{"formula": "a-InGaZnO (In:Ga:Zn = 1:4:1)", "case": "Ga atom (neighbours O at 1.80, 1.87, 1.88 and 2.01 Å; nearest metal Ga at 3.13 Å; 3.59 Å from the defect) at an O vacancy (charge +1; the missing O was bonded to 3 Ga; nearest metals Ga at 1.8 Å, Ga at 2.0 Å, Ga at 2.2 Å, Zn at 2.9 Å and Ga at 2.9 Å)", "xc": "LAK on r2SCAN geometries", "remark": "not checked against measurements; a learned potential made the glass; it may ionize in a larger cell; the isotropic part lacks core polarization; this form is never the stable one in HSE06", "Fermi contact term of the ⁶⁹Ga nucleus [MHz]": 102, "principal value of A(⁶⁹Ga) with the smallest magnitude [MHz]": 100, "⁶⁹Ga hyperfine principal value (intermediate in magnitude) [MHz]": 100, "⁶⁹Ga hyperfine principal value (largest in magnitude) [MHz]": 106}
{"formula": "N2H4 on O-terminated TiN(111), with a full O layer occupying the next N layer's sites", "case": "coverage 1.08 per nm², intact", "xc": "RPBE", "remark": "not checked against measurements; the slab relaxes otherwise than in r2SCAN+rVV10; an idealized termination", "E_slab+ads − E_slab − E_ads,free [eV]": -0.53}
{"formula": "an interstitial H2 molecule in amorphous InGaZnO4 of low density (5.53 g/cm³)", "case": "mean over sites beside voids", "xc": "r2SCAN + transition-state theory", "remark": "a learned potential made the glass; not checked against measurements", "log₁₀(k/s⁻¹), H2 to M–H + hydroxyl via the lowest barrier, charge state 0, 100 °C": 3.2, "log₁₀(k/s⁻¹), H2 to M–H + hydroxyl via the lowest barrier, charge state 0, 250 °C": 5.5, "log₁₀(k/s⁻¹), H2 to M–H + hydroxyl via the lowest barrier, charge state 0, 400 °C": 6.8}
{"formula": "amorphous SiO2 with 4.1 OH per nm²", "case": "N,N-dimethylaniline adsorbed, 1.45 nm² cell", "xc": "transition-state theory on ωB97M-V//r2SCAN+rVV10", "remark": "not checked against measurements; one patch of a glass that a learned potential made; the slab has a lower form", "activation energy of non-dissociative desorption at 250 °C (Arrhenius) [eV]": 1.00, "log10(k_des/s⁻¹) for molecular desorption at 150 °C": 5.7, "log10(k_des/s⁻¹) for molecular desorption at 250 °C": 8.0, "log10(k_des/s⁻¹) for molecular desorption at 350 °C": 9.5, "log10(k_des/s⁻¹) for molecular desorption at 450 °C": 10.6}
{"formula": "gaseous SiF(NH2)2", "case": "name: diamidofluorosilicon", "xc": "binary-encounter-Bethe (BEB) theory on Hartree-Fock orbitals with an ωB97M-V threshold", "remark": "not checked against measurements", "peak total electron-impact ionisation cross-section [Å²]": 8.58, "incident electron energy at maximum ionization cross section [eV]": 83}
{"formula": "(10-10) face of AlN whose topmost Al atoms each carry one NH2 and whose topmost N atoms each carry one H", "case": "band of the twist of NH2 bonded to Al and Hf (mixed with the bend of NH bonded to three Al; wag of NH2 bonded to Al and Hf; one mode per cell) at the reacting site after the step N-H* + HfCl4 → N-HfCl3* + HCl, 0.9 nm² cell", "xc": "DFT (PBEsol)", "remark": "the product may have lower forms", "vibrational frequency in the harmonic approximation [cm⁻¹]": 830}
{"formula": "an N vacancy near the interface of Si3N4 on Si(001)", "case": "3.7 Å into the amorphous Si3N4 from interface 1, total charge +1, reaction: the N vacancy + H2 → 2 H on its cations", "xc": "r2SCAN meta-GGA", "remark": "one path at one site in one model; not checked against measurements", "ΔE_rxn [eV]": -0.80}
{"formula": "Br loss from SiBrI* to give SiI* and Br* on the Si-terminated (10-11) facet of hexagonal-phase MoSi2", "xc": "rev-vdW-DF2", "remark": "this method missed its lab check; the surface itself rearranges", "forward activation barrier from the adsorbed reactant [eV]": 0.17}